compound; system; method; remark; intrinsic coercive field from the maximum slope of the switching path, forward [MV/cm]; E_c (intrinsic, max. path slope, backward) [MV/cm]
polar orthorhombic (Pca21) ZrO2 with Ta on 6.25% of the cation sites and N on 3.12% of the anion sites; zero stress, single Zr30Ta2O62N2 SQS, homogeneous polarization switching via Pbcm, O ions crossing the cation planes; PBEsol; "the same calculation in r2SCAN+rVV10 missed its lab check; real films switch at far lower fields"; 14.7; 14.5
polar orthorhombic (Pca21) ZrO2 with Er on 6.25% of the cation sites and compensating vacancies on 1.56% of the O sites; Zr30Er2O63 SQS (one configuration), (111) film strained biaxially by 0%, collective polarization reversal, o-t-o path; r2SCAN; "the same calculation in r2SCAN+rVV10 missed its lab check; real films switch at far lower fields"; 7.6; 6.0
layer-ordered wurtzite AlN with Y on 8.33% of cation sites, filling one basal plane after the next adjacent one; no applied stress, Al44Y4N48 supercell, polarization reversed uniformly by way of the layered hexagonal phase; PBEsol; "the same calculation in r2SCAN+rVV10 missed its lab check; real films switch at far lower fields"; 25.3; 25.2
wurtzite AlN co-doped with Ca (16.7% of cation sites) and Ti (16.7% of cation sites); (0001) film, +2% biaxial strain, Al32Ca8Ti8N48 SQS cell, homogeneous polarization switching via the h-BN-like structure; LDA; "the same calculation in r2SCAN+rVV10 missed its lab check; real films switch at far lower fields"; 18.6; 17.3
polar orthorhombic (Pca21) ZrO2 with Ce on 12.5% of the cation sites; (001) film at +2% biaxial strain, one quasi-random Zr28Ce4O64 cell, uniform polarization reversal with oxygen crossing the cation planes, through Pbcm; LDA; "the same calculation in r2SCAN+rVV10 missed its lab check; real films switch at far lower fields"; 12.7; 12.6
polar orthorhombic (Pca21) ZrO2 with La on 6.25% of the cation sites and F on 3.12% of the anion sites; stress-free, single Zr30La2O62F2 special quasirandom structure, collective polarization reversal through the nonpolar tetragonal intermediate; LDA; "the same calculation in r2SCAN+rVV10 missed its lab check; real films switch at far lower fields"; 7.5; 7.1
polar orthorhombic (Pca21) Hf0.25Zr0.75O2 with Ti on 3.12% of the cation sites; zero stress, single Zr24Hf7TiO64 SQS, homogeneous polarization switching via Pbcm, O ions crossing the cation planes; LDA; "the same calculation in r2SCAN+rVV10 missed its lab check; real films switch at far lower fields"; 14.7; 14.7
polar orthorhombic (Pca21) ZrO2 with Sn on 6.25% of the cation sites; (111) film at -2% biaxial strain, one quasi-random Zr30Sn2O64 cell, uniform polarization reversal through the tetragonal structure; r2SCAN; "the same calculation in r2SCAN+rVV10 missed its lab check; real films switch at far lower fields"; 9.4; 9.5
wurtzite AlN with Zn on 8.33% of the cation sites and Hf on 8.33% of the cation sites; (0001) film at 0% biaxial strain, one quasi-random Al40Zn4Hf4N48 cell, uniform polarization reversal through the layered hexagonal structure; r2SCAN+rVV10; "this method missed its lab check; real films switch at far lower fields"; 31.1; 31.1
wurtzite ZnO alloyed with Be at 8.33% of the cation sites; (0001) film, +1% biaxial strain, Zn44Be4O48 SQS cell, homogeneous polarization switching via the h-BN-like structure; PBEsol; "the same calculation in r2SCAN+rVV10 missed its lab check; real films switch at far lower fields"; 25.8; 25.8
wurtzite GaN co-doped with Ca (8.33% of cation sites) and Nb (4.17% of cation sites); cell relaxed to zero stress, single Ga42Ca4Nb2N48 SQS, all units switched together via the layered hexagonal phase; PBEsol; "the same calculation in r2SCAN+rVV10 missed its lab check; real films switch at far lower fields"; 31.1; 32.1
polar orthorhombic (Pca21) Hf0.5Zr0.5O2 with Sc on 3.12% of the cation sites and H on 1.56% of the anion sites; σ = 0, one Zr16Hf15ScO63H SQS supercell, coherent polarization reversal with polar/spacer layer exchange; r2SCAN; "the same calculation in r2SCAN+rVV10 missed its lab check; another path to the same state is lower; real films switch at far lower fields"; 14.7; 13.1
HfO2, polar orthorhombic Pca21 structure, O sublattice 3.12% vacant with no charge compensation; biaxially strained (+2%) (001) film, Hf32O62 cell, single-domain reversal with the polar and non-polar spacer layers swapping roles; PBEsol; "the same calculation in r2SCAN+rVV10 missed its lab check; real films switch at far lower fields"; 31.1; 34.5
polar orthorhombic (Pca21) ZrO2 with Sr on 6.25% of the cation sites and Mo on 6.25% of the cation sites; stress-free, one quasi-random Zr28Sr2Mo2O64 cell, uniform polarization reversal with oxygen crossing the cation planes, through Pbcm; LDA; "the same calculation in r2SCAN+rVV10 missed its lab check; real films switch at far lower fields"; 14.1; 14.0
polar orthorhombic (Pca21) Hf0.25Zr0.75O2 with Si on 6.25% of the cation sites; zero stress, single Zr23Hf7Si2O64 SQS, homogeneous polarization switching via Pbcm, O ions crossing the cation planes; PBEsol; "the same calculation in r2SCAN+rVV10 missed its lab check; a more distorted form of the stress-free polar phase is lower; real films switch at far lower fields"; 19.2; 18.7
Mg- and Ta-codoped o-ZrO2 (Pca2₁), Mg at 6.25% and Ta at 12.5% of the cation sublattice; zero stress, single Zr26Ta4Mg2O64 SQS, homogeneous polarization switching via Pbcm, O ions crossing the cation planes; r2SCAN+rVV10; "this method missed its lab check; real films switch at far lower fields"; 14.3; 15.7